La5Al5ThZr4O25 (P-1), no spin by r²SCAN => E_f -3.61 eV per atom
Te2S3 (P1) by r2SCAN+rVV10 => calculated energy gap 0.49 eV